Task: estimate the PET-MAD-S 1.6+D3(BJ) (machine-learned potential) result for Sb2Se2Te (space group R3m) (-1.5% biaxial strain in the (0001) plane).
Answer: strain-induced change in total energy 2.950 meV per atom and mean in-plane stress σ∥ (positive = tensile) -1.100 GPa

Task: estimate the MACE-MPA-0 (machine-learned potential) result for ordered Hf0.75Ti0.25N (space group Cmmm) ((100)-plane biaxial strain: +2%).
Answer: strain-induced change in total energy 12.83 meV per atom and mean in-plane stress σ∥ (positive = tensile) 8.922 GPa

Q: What does PBE+D3(BJ) give for SiSe2 (space group Ibam) ((100)-plane biaxial strain: -1.5%)?
A: The strain-induced change in total energy is 2.403 meV per atom and the mean in-plane stress σ∥ (positive = tensile) is -0.902 GPa.

Q: What does PET-OMAD-S (machine-learned potential) give for ordered Mg0.25Zn0.75O (space group P3m1) ((0001)-plane biaxial strain: -2%)?
A: The strain-induced change in total energy is 6.475 meV per atom and the mean in-plane stress σ∥ (positive = tensile) is -4.359 GPa.

Q: What does SevenNet-l3i5 (machine-learned potential) give for Al2Ga3InP6 (space group Pm) (uniaxially strained by +1.5% along [010], zero transverse strain)?
A: The strain-induced change in total energy is 1.984 meV per atom and the uniaxial stress σ (positive in tension) is 1.904 GPa.

Q: What does PET-OMat-S (machine-learned potential) give for Ti2Nb2CN3 (space group Cmmm) (-1.5% uniaxial deformation along [001])?
A: The strain-induced change in total energy is 2.729 meV per atom and the uniaxial stress σ (positive in tension) is -5.645 GPa.

Q: What does PBE+D3(BJ) give for GaB2P3 (space group Cmc2_1) ((100)-plane biaxial strain: +2.4%)?
A: The strain-induced change in total energy is 16.38 meV per atom and the mean in-plane stress σ∥ (positive = tensile) is 7.302 GPa.

Q: What does GGA-PBE give for Cu2InGaO4 (space group P-3m1) (+1.2% biaxial strain in the (0001) plane)?
A: The strain-induced change in total energy is 2.262 meV per atom and the mean in-plane stress σ∥ (positive = tensile) is 2.286 GPa.

Q: What does GGA-PBEsol give for SnHfO4 (space group Cmmm) ((001)-plane biaxial strain: +1.6%)?
A: The strain-induced change in total energy is 6.227 meV per atom and the mean in-plane stress σ∥ (positive = tensile) is 5.271 GPa.

Task: estimate the GGA-PBE result for ordered In0.2Ga0.6Al0.2Sb (space group Imm2) ((001)-plane biaxial strain: -1.2%) (remark: doubtful).
Answer: strain-induced change in total energy 2.142 meV per atom

Task: estimate the PET-OMat-S (machine-learned potential) result for ordered Si2.5Ge0.5N4 (space group Pm) ((001)-plane biaxial strain: +3%).
Answer: strain-induced change in total energy 25.02 meV per atom and mean in-plane stress σ∥ (positive = tensile) 11.75 GPa

Q: What does SevenNet-l3i5 (machine-learned potential) give for IrMn (space group P4/mmm) (+1.2% biaxial strain in the (001) plane)?
A: The strain-induced change in total energy is 4.057 meV per atom and the mean in-plane stress σ∥ (positive = tensile) is 3.731 GPa.

Q: What does EAM (force field) give for Fe4Co3Pt (space group Cmmm) (-1% uniaxial strain along [010])?
A: The strain-induced change in total energy is 0.354 meV per atom and the uniaxial stress σ (positive in tension) is -0.990 GPa.

Task: estimate the PET-MAD-S 1.6 (machine-learned potential) result for ordered Si0.25Ge0.75O2 (space group C2) ((010)-plane biaxial strain: -1.6%).
Answer: strain-induced change in total energy 1.025 meV per atom and mean in-plane stress σ∥ (positive = tensile) -0.724 GPa

Q: What does DFT-LDA give for Al2PCl2Br (space group P2/m) (applied [001]–[010] shear of +4.5%)?
A: The strain-induced change in total energy is 1.904 meV per atom and the shear stress τ is 0.543 GPa.

Task: estimate the GFN1-xTB (tight binding) result for wurtzite InN (space group P63mc) (+1% biaxial strain in the (11-20) plane).
Answer: strain-induced change in total energy 1.356 meV per atom and mean in-plane stress σ∥ (positive = tensile) 1.236 GPa